Calculated properties

Within LAK on r2SCAN geometries, a Ga atom (bonded to 4 O; 3.14 Å from the defect) at interstitial H (charge +1; as a hydroxyl; nearest metals Zn at 2.6 Å, Zn at 2.6 Å, Zn at 2.7 Å, In at 2.9 Å and Ga at 3.1 Å) in amorphous InGaZnO4 cooled from the melt at 270 K/ps (remark: such values missed their lab check; a learned potential made the glass) is found to have a quadrupole coupling C_Q of ⁷¹Ga of -23.8 MHz.
A Ga atom (bonded to 4 O; 3.36 Å from the defect) at an O vacancy (charge 0; the missing O was bonded to 3 Ga; nearest metals Ga at 1.6 Å, Ga at 1.6 Å, Ga at 1.9 Å, Ga at 3.4 Å and Ga at 3.5 Å) in am-Ga2O3 was studied in HSE06 on r2SCAN geometries (remark: such values missed their lab check; a learned potential made the glass), where its quadrupole coupling C_Q of ⁷¹Ga equals -8.9 MHz.